Calculated properties

| Formula | Space group | System | Functional | Cell volume per atom [Å3/atom] |
|---|---|---|---|---|
| CaPd2SeO6 | Cmmm | - | DFT-r2SCAN | 12.0 |
| triclinic SrBS3 | P-1 | no spin | DFT-r2SCAN | 22.7 |
| Cr2Si | Cmcm | - | DFT-r2SCAN | 12.7 |
| triclinic AgPtSe2 | P-1 | - | r2SCAN+rVV10 | 20.1 |